First-principles data

Crystal, Space group, System, Theory, Remark, Result
Ta3Al, Cmcm, -, DFT (r2SCAN), doubtful: two programs disagree under PBEsol, extinction coefficient at 589 nm 3.335; extinction coefficient at 193 nm 2.284
Lu2BiO2, I4/mmm, -, mBEEF, -, extinction coefficient at 589 nm 0.353; refractive index n (λ = 193 nm) 1.191; extinction coefficient at 193 nm 1.697
NbCo4Cu, F-43m, -, DFT-PBEsol, doubtful: two programs disagree under PBEsol, extinction coefficient at 589 nm 4.109; extinction coefficient at 193 nm 2.314
TaNb2WGa2, P4mm, "superlattice, 1/1 stacking", DFT (r2SCAN), doubtful: two programs disagree under PBEsol, extinction coefficient at 589 nm 3.074
Nb5V5Pd2, Pmma, 2 + 2 superlattice, DFT-PBEsol, doubtful: two programs disagree under PBEsol, extinction coefficient at 589 nm 3.994
TaNbPd, P4/mbm, "superlattice, 1/1 stacking", TM, doubtful, extinction coefficient at 589 nm 3.939
BaSrCd2Bi2H2, P21/m, 2 + 2 superlattice, M08-SO, doubtful, extinction coefficient at 589 nm 0.000
Cr4Ga, I4/m, -, DFT-PBEsol, doubtful: two programs disagree under PBEsol, extinction coefficient at 589 nm 4.082
W3Pb, Pm-3n, -, DFT (r2SCAN), doubtful: two programs disagree under PBEsol, extinction coefficient at 589 nm 3.107
Cu3Ni3Sn2, P-6m2, "superlattice, 1/1 stacking", DFT (r2SCAN), doubtful: two programs disagree under PBEsol, extinction coefficient at 589 nm 3.008
MnCoGe, Pnma, -, DFT (r2SCAN), doubtful: two programs disagree under PBEsol, extinction coefficient at 589 nm 3.400
Zr3Sn, P6_3/mmc, -, DFT (r2SCAN), doubtful: two programs disagree under PBEsol, extinction coefficient at 589 nm 3.217
Hf2Sn, I4/mcm, -, DFT (r2SCAN), doubtful: two programs disagree under PBEsol, extinction coefficient at 589 nm 2.350
chromium monocarbide, P6_3/mmc, -, DFT-PBEsol, doubtful: two programs disagree under PBEsol, extinction coefficient at 589 nm 3.214
tetragonal scheelite bismuth orthovanadate, -, -, DFT-PBEsol, doubtful: two programs disagree under PBEsol, extinction coefficient at 589 nm 0.350
Mn2CoIn, F-43m, -, DFT (r2SCAN), not the ground state; doubtful: two programs disagree under PBEsol, extinction coefficient at 589 nm 3.002